r2SCAN gives Zn₃BeTe₄ [P-43m, #215] an average electron effective mass of 0.26 m_0. r2SCAN predicts that Mg3ZnO4 [I4/mmm] has an average electron effective mass of 0.34 m_0. In experiments on ZnSe (F-43m), the electron mass is 0.17 m_e (zincblende, 300 K, density-of-states). r2SCAN predicts that zinc-blende ZnSe [F-43m, #216] has an average electron effective mass of 0.13 m_0.